Relaxed structures from a DFT study of these cases:
- MoO2Cl2 adsorbed on a full inhibitor layer of butanethiol (bound by BuSH + OH* → C4H9S* + H2O; 5.5 per nm²) on hydroxylated wurtzite ZnO(0001), with 5.6 bridging OH per nm²
- the reaction [C4H9S]* + MoO2Cl2 → Cl* + [C4H9S]MoO2Cl at a full inhibitor layer of butanethiol (bound by BuSH + OH* → C4H9S* + H2O; 5.5 per nm²) on hydroxylated wurtzite ZnO(0001), with 5.6 bridging OH per nm²
- the reaction MoO2Cl2 → MoO2Cl* + Cl* at a full inhibitor layer of butanethiol (bound by BuSH + OH* → C4H9S* + H2O; 5.5 per nm²) on hydroxylated wurtzite ZnO(0001), with 5.6 bridging OH per nm²
- MoO2Cl2 adsorbed on a full inhibitor layer of butanethiol (bound by BuSH + OH* → C4H9S* + H2O; 5.5 per nm²), less one molecule per cell, on hydroxylated wurtzite ZnO(0001), with 5.6 bridging OH per nm²
- the reaction [C4H9S]* + MoO2Cl2 → Cl* + [C4H9S]MoO2Cl at a full inhibitor layer of butanethiol (bound by BuSH + OH* → C4H9S* + H2O; 5.5 per nm²), less one molecule per cell, on hydroxylated wurtzite ZnO(0001), with 5.6 bridging OH per nm²

They can include metastable forms and reference structures, such as a clean host or a free molecule. Learned potentials proposed many of the starting structures, and made any amorphous part.

A slab (C28Cl2H72MoO67S7Zn64), relaxed in r2SCAN+rVV10 with the first 72 atoms held:
241
Lattice="12.9027 0 0 -6.4513 11.174 0 0 0 32.5" pbc="T T F"
H -0.041 1.796 6
H 6.411 1.796 6
H -1.653 4.59 6
H 4.798 4.59 6
H -3.266 7.383 6
H 3.185 7.383 6
H -4.879 10.177 6
H 1.572 10.177 6
O -0.044 1.796 6.964
O 3.194 1.811 6.997
O 6.407 1.796 6.964
O 9.645 1.811 6.997
O -1.657 4.589 6.964
O 1.581 4.605 6.997
O 4.794 4.589 6.964
O 8.033 4.605 6.997
O -3.27 7.383 6.964
O -0.032 7.398 6.997
O 3.182 7.383 6.964
O 6.42 7.398 6.997
O -4.883 10.176 6.964
O -1.644 10.192 6.997
O 1.569 10.176 6.964
O 4.807 10.192 6.997
Zn 4.696 0.817 7.592
Zn 11.148 0.817 7.592
Zn 1.662 0.919 7.625
Zn 8.113 0.919 7.625
Zn 3.084 3.61 7.592
Zn 9.535 3.61 7.592
Zn 0.049 3.712 7.625
Zn 6.5 3.712 7.625
Zn 1.471 6.404 7.592
Zn 7.922 6.404 7.592
Zn -1.564 6.506 7.625
Zn 4.887 6.506 7.625
Zn -0.142 9.197 7.592
Zn 6.309 9.197 7.592
Zn -3.177 9.299 7.625
Zn 3.275 9.299 7.625
O 1.54 0.836 9.559
O 7.991 0.836 9.559
O 4.808 0.884 9.586
O 11.26 0.884 9.586
O -0.073 3.629 9.559
O 6.379 3.629 9.559
O 3.196 3.677 9.586
O 9.647 3.677 9.586
O -1.686 6.423 9.559
O 4.766 6.423 9.559
O 1.583 6.471 9.586
O 8.034 6.471 9.586
O -3.298 9.216 9.559
O 3.153 9.216 9.559
O -0.03 9.264 9.586
O 6.421 9.264 9.586
Zn 3.163 1.796 10.166
Zn 9.615 1.796 10.166
Zn 1.551 4.59 10.166
Zn 8.002 4.59 10.166
Zn -0.062 7.383 10.166
Zn 6.389 7.383 10.166
Zn -1.675 10.177 10.166
Zn 4.776 10.177 10.166
Zn -0.034 1.787 10.272
Zn 6.417 1.787 10.272
Zn -1.647 4.58 10.272
Zn 4.804 4.58 10.272
Zn -3.26 7.374 10.272
Zn 3.191 7.374 10.272
Zn -4.873 10.168 10.272
Zn 1.578 10.168 10.272
O 9.649 1.831 12.14
O 1.524 4.524 12.139
O -0.031 7.404 12.13
O 4.77 10.115 12.141
O -1.676 10.181 12.146
O 6.384 1.733 12.208
O -0.052 1.797 12.223
O 3.148 1.798 12.158
O -1.668 4.586 12.222
O 4.819 4.629 12.204
O 8.005 4.594 12.159
O -3.292 7.337 12.21
O 3.179 7.386 12.223
O 6.389 7.383 12.165
O -4.842 10.214 12.21
O 1.569 10.178 12.225
Zn 11.226 0.812 12.748
Zn 1.55 6.397 12.732
Zn 4.724 0.847 12.849
Zn 8.065 0.889 12.794
Zn 6.413 3.62 12.766
Zn 3.189 3.67 12.766
Zn -1.624 6.469 12.796
Zn -3.248 9.212 12.818
Zn -0.084 9.253 12.815
Zn 6.432 9.258 12.778
Zn 1.559 0.891 12.895
Zn -0.076 3.651 12.901
Zn 9.601 3.673 12.854
Zn 7.972 6.442 12.866
Zn 4.795 6.48 12.889
Zn 3.17 9.244 12.894
O 11.236 0.674 14.681
O 8.179 0.952 14.74
O 6.413 3.472 14.689
O 3.317 3.749 14.707
O 1.574 6.259 14.665
O -1.511 6.518 14.728
O -3.207 9.092 14.741
O 6.581 9.329 14.722
O 4.643 0.889 14.833
O -0.096 9.271 14.789
O 1.5 0.938 14.886
O -0.173 3.646 14.889
O 9.572 3.715 14.851
O 4.748 6.514 14.877
O 7.918 6.45 14.866
O 3.089 9.253 14.884
Zn 6.414 1.643 15.353
Zn 9.771 1.83 15.437
Zn 1.583 4.472 15.421
Zn 4.926 4.609 15.41
Zn -3.23 7.286 15.44
Zn 0.088 7.402 15.388
Zn 4.849 10.055 15.447
Zn -4.705 10.213 15.414
Zn 1.48 10.286 15.388
Zn -0.192 1.75 15.511
Zn 3.115 1.937 15.493
Zn 7.904 4.556 15.5
Zn -1.726 4.708 15.503
Zn 3.057 7.349 15.473
Zn 6.373 7.506 15.503
Zn -1.651 10.214 15.618
O 6.585 0.087 16.684
S 11.17 1.549 17.34
S 1.923 3.079 17.31
S 6.39 4.329 17.307
S -2.913 5.835 17.312
S 1.521 7.277 17.288
S 5.203 8.605 17.319
S -3.247 10.03 17.343
H 6.73 0.249 17.621
H 2.217 9.509 17.915
H 3.409 4.871 17.991
H -1.347 7.52 18.069
H 6.675 10.364 18.098
H 4.022 0.964 18.164
H -0.956 3.645 18.227
H 7.159 6.389 18.277
C 1.579 8.746 18.376
H 0.563 9.144 18.448
C 3.046 3.958 18.47
C -1.744 6.602 18.507
H 7.307 8.764 18.487
C 6.404 9.377 18.48
C 3.394 0.178 18.59
C -1.613 2.86 18.61
H 3.909 3.315 18.65
C 6.51 5.585 18.632
H -0.907 5.913 18.642
H 10.293 3.288 18.74
H 2.409 0.614 18.776
H 5.511 6.001 18.783
H 1.498 4.963 19.553
H 3.139 7.98 19.611
H -1.514 10.292 19.638
H -0.053 1.933 19.746
H 5.37 2.076 19.66
H 8.079 4.633 19.738
H -3.212 7.64 19.669
C 2.126 8.376 19.741
C 2.34 4.294 19.769
C -2.418 6.901 19.832
C -1.065 2.32 19.918
C 7.059 4.994 19.918
C 5.827 9.496 19.877
H 4.956 10.16 19.854
C -2.46 10.797 19.87
H 1.917 3.379 20.201
H 6.465 4.12 20.201
H -2.902 5.994 20.213
H 1.52 7.569 20.166
H 5.47 8.514 20.21
H 11.231 1.47 20.252
H 3.671 5.88 20.337
H -3.13 10.027 20.259
H 2.786 10.351 20.269
H -0.907 8.3 20.462
H -5.676 10.999 20.521
H 6.355 0.925 20.551
C 5.459 1.55 20.614
H -0.423 4.235 20.651
C 2.162 9.559 20.699
C 3.277 4.956 20.773
H 7.645 6.882 20.771
H 1.154 9.98 20.803
C 4.238 0.698 20.927
H 4.142 4.304 20.946
C -1.424 7.422 20.866
H -5.176 9.354 20.866
C 6.86 10.025 20.867
H 3.349 1.334 21.018
C -1.029 3.393 21.002
H -0.649 6.663 21.03
C 7.056 6.004 21.06
H -2.04 3.791 21.153
H 6.031 6.36 21.221
H 5.629 2.307 21.384
H 4.377 0.217 21.9
H 1.717 5.899 21.947
Cl 8.853 1.792 21.97
H 3.642 8.616 21.968
C 2.59 5.258 22.097
H -2.863 8.53 22.054
C 2.693 9.15 22.066
H 0.526 2.452 22.184
H 8.621 5.05 22.217
C -2.082 7.777 22.192
C -0.474 2.874 22.321
C 6.313 10.15 22.281
H 5.434 10.799 22.303
C 7.6 5.416 22.355
H 2.244 4.339 22.576
H -2.55 6.899 22.644
H 1.989 8.492 22.58
H -1.108 2.083 22.73
H 6.989 4.572 22.687
H 6.012 9.174 22.671
H 2.883 10.009 22.715
H 3.26 5.768 22.793
H -1.358 8.18 22.904
H -5.848 10.569 22.963
H -0.403 3.667 23.068
O 0.161 10.915 23.135
H 7.615 6.154 23.159
Mo 7.548 1.039 23.64
O 6.484 2.253 24.088
Cl 8.777 0.439 25.425

A slab (C28Cl2H72MoO67S7Zn64), relaxed in r2SCAN+rVV10 with the first 72 atoms held:
241
Lattice="12.9027 0 0 -6.4513 11.174 0 0 0 32.5" pbc="T T F"
H -0.041 1.796 6
H 6.411 1.796 6
H -1.653 4.59 6
H 4.798 4.59 6
H -3.266 7.383 6
H 3.185 7.383 6
H -4.879 10.177 6
H 1.572 10.177 6
O -0.044 1.796 6.964
O 3.194 1.811 6.997
O 6.407 1.796 6.964
O 9.645 1.811 6.997
O -1.657 4.589 6.964
O 1.581 4.605 6.997
O 4.794 4.589 6.964
O 8.033 4.605 6.997
O -3.27 7.383 6.964
O -0.032 7.398 6.997
O 3.182 7.383 6.964
O 6.42 7.398 6.997
O -4.883 10.176 6.964
O -1.644 10.192 6.997
O 1.569 10.176 6.964
O 4.807 10.192 6.997
Zn 4.696 0.817 7.592
Zn 11.148 0.817 7.592
Zn 1.662 0.919 7.625
Zn 8.113 0.919 7.625
Zn 3.084 3.61 7.592
Zn 9.535 3.61 7.592
Zn 0.049 3.712 7.625
Zn 6.5 3.712 7.625
Zn 1.471 6.404 7.592
Zn 7.922 6.404 7.592
Zn -1.564 6.506 7.625
Zn 4.887 6.506 7.625
Zn -0.142 9.197 7.592
Zn 6.309 9.197 7.592
Zn -3.177 9.299 7.625
Zn 3.275 9.299 7.625
O 1.54 0.836 9.559
O 7.991 0.836 9.559
O 4.808 0.884 9.586
O 11.26 0.884 9.586
O -0.073 3.629 9.559
O 6.379 3.629 9.559
O 3.196 3.677 9.586
O 9.647 3.677 9.586
O -1.686 6.423 9.559
O 4.766 6.423 9.559
O 1.583 6.471 9.586
O 8.034 6.471 9.586
O -3.298 9.216 9.559
O 3.153 9.216 9.559
O -0.03 9.264 9.586
O 6.421 9.264 9.586
Zn 3.163 1.796 10.166
Zn 9.615 1.796 10.166
Zn 1.551 4.59 10.166
Zn 8.002 4.59 10.166
Zn -0.062 7.383 10.166
Zn 6.389 7.383 10.166
Zn -1.675 10.177 10.166
Zn 4.776 10.177 10.166
Zn -0.034 1.787 10.272
Zn 6.417 1.787 10.272
Zn -1.647 4.58 10.272
Zn 4.804 4.58 10.272
Zn -3.26 7.374 10.272
Zn 3.191 7.374 10.272
Zn -4.873 10.168 10.272
Zn 1.578 10.168 10.272
O 9.652 1.833 12.138
O 1.523 4.523 12.139
O -0.032 7.398 12.129
O 4.774 10.115 12.142
O -1.678 10.176 12.147
O 6.384 1.735 12.208
O -0.051 1.8 12.222
O 3.151 1.796 12.157
O -1.671 4.585 12.224
O 4.819 4.627 12.204
O 8.002 4.595 12.16
O -3.293 7.341 12.213
O 3.175 7.384 12.222
O 6.389 7.388 12.166
O -4.84 10.216 12.211
O 1.571 10.175 12.222
Zn 11.229 0.813 12.746
Zn 1.549 6.393 12.737
Zn 4.726 0.844 12.848
Zn 8.067 0.887 12.782
Zn 6.412 3.62 12.773
Zn 3.187 3.668 12.762
Zn -1.626 6.469 12.797
Zn -3.249 9.215 12.83
Zn -0.082 9.248 12.809
Zn 6.436 9.261 12.788
Zn 1.559 0.894 12.895
Zn -0.077 3.653 12.904
Zn 9.597 3.674 12.856
Zn 7.97 6.443 12.865
Zn 4.794 6.48 12.882
Zn 3.173 9.242 12.889
O 11.243 0.679 14.677
O 8.184 0.948 14.723
O 6.408 3.473 14.698
O 3.308 3.74 14.702
O 1.57 6.25 14.671
O -1.518 6.52 14.73
O 6.595 9.338 14.733
O 4.656 0.879 14.831
O -3.213 9.103 14.76
O -0.087 9.257 14.779
O 1.504 0.948 14.886
O -0.176 3.65 14.893
O 9.559 3.717 14.853
O 4.742 6.515 14.866
O 7.911 6.455 14.865
O 3.095 9.247 14.878
Zn 6.425 1.634 15.339
Zn 9.767 1.828 15.431
Zn 1.584 4.461 15.432
Zn 4.905 4.61 15.406
Zn -3.236 7.291 15.438
Zn 0.089 7.395 15.389
Zn 4.852 10.06 15.442
Zn -4.687 10.237 15.416
Zn 1.492 10.278 15.38
Zn -0.192 1.756 15.52
Zn 3.136 1.926 15.497
Zn 7.889 4.564 15.505
Zn -1.735 4.706 15.498
Zn 3.056 7.345 15.471
Zn 6.361 7.509 15.499
Zn -1.627 10.199 15.627
O 6.618 0.061 16.663
S 11.145 1.536 17.334
S 1.923 3.019 17.298
S 6.333 4.36 17.303
S -2.945 5.83 17.295
S 1.532 7.256 17.293
S 5.193 8.62 17.314
S -3.161 10.107 17.392
H 6.772 0.221 17.598
H 4.339 1.019 17.994
H 2.263 9.455 17.99
H 6.704 10.38 18.023
H 3.377 4.767 18.146
H -1.339 7.447 18.119
H -0.862 3.51 18.359
H 7.152 6.345 18.379
C 1.621 8.686 18.431
H 7.359 8.779 18.363
C 6.455 9.389 18.41
C 3.752 0.281 18.549
C -1.805 6.554 18.54
H 0.61 9.092 18.523
C 11.223 2.832 18.622
H 10.289 3.394 18.587
C 2.941 3.862 18.574
C 6.41 5.592 18.656
H -1.015 5.822 18.724
H 5.436 6.084 18.717
H 3.76 3.188 18.838
H 2.84 0.774 18.894
H 6.333 1.863 18.913
H -1.18 10.16 19.341
H 1.328 4.922 19.501
H 7.234 0.472 19.568
H -3.264 7.689 19.623
H 3.184 7.876 19.639
C -1.9 10.895 19.72
C 6.565 1.301 19.821
C 2.098 4.195 19.79
C -2.542 6.887 19.823
C 2.17 8.265 19.783
C 5.968 9.493 19.842
H 7.762 4.455 19.869
H 5.108 10.172 19.888
H -0.486 1.712 20.014
C 11.456 2.241 20.001
C 6.783 4.94 19.975
H 1.577 3.292 20.128
H -3.12 6.014 20.147
H 10.684 1.492 20.216
H 6.066 4.144 20.205
H 1.564 7.44 20.176
H 5.617 8.511 20.179
H 2.769 10.246 20.368
H -2.583 10.342 20.374
H -5.487 10.973 20.445
C 5.31 0.786 20.518
H 7.129 1.976 20.468
H 3.463 5.652 20.6
H -1.007 8.177 20.615
H 4.643 1.63 20.733
H -4.961 9.317 20.667
H -0.709 4.08 20.832
C 2.196 9.41 20.788
C 7.076 9.983 20.77
C 2.937 4.751 20.935
H 7.5 6.759 20.881
C -1.589 7.305 20.936
H 1.176 9.782 20.942
C -1.456 3.318 21.081
H 10.475 3.828 21.073
C 6.821 5.935 21.13
H -0.865 6.499 21.106
H 3.713 4.024 21.2
H 5.827 6.382 21.251
H 5.594 0.359 21.487
H 1.362 5.852 21.94
O 2.372 1.531 21.98
H 3.811 8.61 21.99
H -3.032 8.436 22.094
C 2.794 8.989 22.123
C 2.094 5.071 22.162
C -2.323 7.615 22.233
C 6.634 10.033 22.225
H 8.248 4.84 22.339
C 7.25 5.279 22.435
H 5.802 10.728 22.361
H -0.214 2.234 22.478
C -1.175 2.755 22.466
H 1.529 4.192 22.487
H -2.891 6.746 22.575
H 2.203 8.193 22.582
H 6.306 9.048 22.567
H 6.562 4.476 22.711
H 10.96 2.034 22.761
H 2.84 9.822 22.828
H -5.455 10.352 22.882
H 2.706 5.412 23
H -1.634 7.901 23.03
H -1.143 3.54 23.225
H 7.279 5.995 23.258
O 4.327 2.734 23.397
Mo 3.103 1.591 23.49
Cl -2.463 10.764 24.005
Cl 1.593 2.211 25.033

A slab (C28Cl2H72MoO67S7Zn64), relaxed in r2SCAN+rVV10 with the first 72 atoms held:
241
Lattice="12.9027 0 0 -6.4513 11.174 0 0 0 32.5" pbc="T T F"
H -0.041 1.796 6
H 6.411 1.796 6
H -1.653 4.59 6
H 4.798 4.59 6
H -3.266 7.383 6
H 3.185 7.383 6
H -4.879 10.177 6
H 1.572 10.177 6
O -0.044 1.796 6.964
O 3.194 1.811 6.997
O 6.407 1.796 6.964
O 9.645 1.811 6.997
O -1.657 4.589 6.964
O 1.581 4.605 6.997
O 4.794 4.589 6.964
O 8.033 4.605 6.997
O -3.27 7.383 6.964
O -0.032 7.398 6.997
O 3.182 7.383 6.964
O 6.42 7.398 6.997
O -4.883 10.176 6.964
O -1.644 10.192 6.997
O 1.569 10.176 6.964
O 4.807 10.192 6.997
Zn 4.696 0.817 7.592
Zn 11.148 0.817 7.592
Zn 1.662 0.919 7.625
Zn 8.113 0.919 7.625
Zn 3.084 3.61 7.592
Zn 9.535 3.61 7.592
Zn 0.049 3.712 7.625
Zn 6.5 3.712 7.625
Zn 1.471 6.404 7.592
Zn 7.922 6.404 7.592
Zn -1.564 6.506 7.625
Zn 4.887 6.506 7.625
Zn -0.142 9.197 7.592
Zn 6.309 9.197 7.592
Zn -3.177 9.299 7.625
Zn 3.275 9.299 7.625
O 1.54 0.836 9.559
O 7.991 0.836 9.559
O 4.808 0.884 9.586
O 11.26 0.884 9.586
O -0.073 3.629 9.559
O 6.379 3.629 9.559
O 3.196 3.677 9.586
O 9.647 3.677 9.586
O -1.686 6.423 9.559
O 4.766 6.423 9.559
O 1.583 6.471 9.586
O 8.034 6.471 9.586
O -3.298 9.216 9.559
O 3.153 9.216 9.559
O -0.03 9.264 9.586
O 6.421 9.264 9.586
Zn 3.163 1.796 10.166
Zn 9.615 1.796 10.166
Zn 1.551 4.59 10.166
Zn 8.002 4.59 10.166
Zn -0.062 7.383 10.166
Zn 6.389 7.383 10.166
Zn -1.675 10.177 10.166
Zn 4.776 10.177 10.166
Zn -0.034 1.787 10.272
Zn 6.417 1.787 10.272
Zn -1.647 4.58 10.272
Zn 4.804 4.58 10.272
Zn -3.26 7.374 10.272
Zn 3.191 7.374 10.272
Zn -4.873 10.168 10.272
Zn 1.578 10.168 10.272
O 9.652 1.833 12.139
O 1.522 4.523 12.138
O -0.033 7.399 12.13
O 4.772 10.115 12.142
O -1.678 10.176 12.147
O 6.384 1.735 12.208
O -0.051 1.8 12.222
O 3.15 1.795 12.157
O -1.671 4.585 12.224
O 4.819 4.626 12.204
O 8.002 4.594 12.16
O -3.294 7.34 12.212
O 3.176 7.384 12.221
O 6.389 7.387 12.166
O -4.842 10.216 12.21
O 1.569 10.175 12.223
Zn 11.228 0.814 12.747
Zn 1.548 6.394 12.735
Zn 4.726 0.844 12.848
Zn 8.067 0.887 12.785
Zn 6.412 3.62 12.776
Zn 3.186 3.668 12.762
Zn -1.626 6.469 12.798
Zn -3.252 9.214 12.827
Zn -0.083 9.248 12.813
Zn 6.435 9.261 12.787
Zn 1.558 0.893 12.895
Zn -0.078 3.653 12.905
Zn 9.597 3.674 12.858
Zn 7.97 6.442 12.866
Zn 4.794 6.479 12.882
Zn 3.171 9.242 12.89
O 11.243 0.68 14.678
O 8.184 0.948 14.727
O 6.408 3.472 14.701
O 3.309 3.741 14.702
O 1.571 6.252 14.668
O -1.519 6.519 14.731
O 6.593 9.338 14.733
O 4.656 0.878 14.832
O -3.216 9.102 14.755
O -0.09 9.259 14.785
O 1.504 0.947 14.885
O -0.175 3.651 14.894
O 9.56 3.715 14.856
O 4.743 6.513 14.866
O 7.912 6.453 14.866
O 3.091 9.248 14.878
Zn 6.424 1.633 15.345
Zn 9.769 1.828 15.434
Zn 1.585 4.462 15.43
Zn 4.906 4.609 15.408
Zn -3.237 7.292 15.439
Zn 0.088 7.395 15.392
Zn 4.849 10.06 15.441
Zn -4.692 10.236 15.421
Zn 1.488 10.28 15.386
Zn -0.189 1.756 15.523
Zn 3.137 1.926 15.496
Zn 7.889 4.563 15.509
Zn -1.733 4.707 15.501
Zn 3.056 7.345 15.47
Zn 6.363 7.509 15.498
Zn -1.636 10.197 15.623
O 6.614 0.067 16.672
S 11.154 1.535 17.337
S 1.927 3.018 17.297
S 6.332 4.355 17.31
S -2.944 5.835 17.299
S 1.527 7.247 17.29
S 5.184 8.611 17.306
S -3.184 10.09 17.383
H 6.781 0.239 17.603
H 4.296 1.001 18.011
H 2.26 9.437 18.009
H -1.323 7.44 18.113
H 6.662 10.379 18.059
H 3.379 4.761 18.156
H -0.809 3.475 18.381
H 7.152 6.347 18.37
C 1.603 8.672 18.435
H 7.333 8.782 18.386
C 6.421 9.38 18.429
H 10.331 3.438 18.546
C -1.801 6.558 18.542
H 0.594 9.086 18.508
C 3.712 0.255 18.555
C 11.238 2.835 18.62
C 2.94 3.855 18.58
C 6.416 5.591 18.658
H -1.019 5.818 18.733
H 5.442 6.079 18.726
H 3.757 3.18 18.846
H 2.794 0.738 18.9
H 6.27 1.854 18.967
H -1.213 10.139 19.337
H 1.324 4.916 19.504
H 7.18 0.467 19.615
H -3.243 7.723 19.615
H 3.141 7.855 19.67
C -1.945 10.858 19.723
C 2.09 4.185 19.793
C -2.531 6.914 19.823
C 2.122 8.238 19.794
C 6.498 1.284 19.872
H 7.788 4.462 19.856
C 5.905 9.454 19.853
H 5.045 10.132 19.896
C 11.391 2.25 20.012
C 6.811 4.948 19.975
H -0.58 1.673 20.069
H 1.564 3.281 20.12
H 10.573 1.544 20.205
H 6.098 4.153 20.221
H -3.119 6.053 20.159
H 1.512 7.405 20.161
H 5.545 8.465 20.158
H 2.709 10.207 20.436
H -2.626 10.286 20.363
C 5.243 0.742 20.547
H 7.048 1.958 20.532
H -5.561 10.913 20.53
H 3.437 5.646 20.628
H -0.972 8.189 20.587
H -5.043 9.25 20.718
H 4.562 1.574 20.765
H 7.516 6.791 20.842
C 2.117 9.367 20.818
C 6.992 9.915 20.817
H -0.704 4.052 20.861
C 2.922 4.732 20.948
C -1.567 7.334 20.927
H 1.093 9.742 20.939
H 10.458 3.912 21.007
C -1.51 3.342 21.077
C 6.869 5.951 21.121
H -0.856 6.519 21.105
H 3.709 4.01 21.196
H 5.87 6.374 21.282
H 5.518 0.302 21.513
O 2.218 1.537 21.916
H 1.314 5.772 21.966
H -2.994 8.501 22.072
H 3.674 8.524 22.066
C 2.079 5.021 22.182
C -2.284 7.684 22.223
C 2.659 8.917 22.167
H 8.386 4.924 22.28
C 6.515 9.922 22.262
C 7.374 5.318 22.41
H 5.694 10.629 22.404
C -1.345 2.788 22.484
H 1.552 4.121 22.516
H -0.417 2.215 22.565
H -2.845 6.825 22.6
H 2.037 8.124 22.59
H 6.155 8.932 22.555
H 10.736 2.114 22.739
H 6.736 4.483 22.707
H 2.689 9.738 22.886
H 2.683 5.392 23.012
H -1.586 7.999 23.001
H -5.586 10.187 22.954
H -1.318 3.582 23.232
H 7.398 6.034 23.234
Mo 2.912 1.291 23.425
O -2.964 10.89 23.446
Cl 4.619 2.717 23.756
Cl 1.349 1.548 25.019
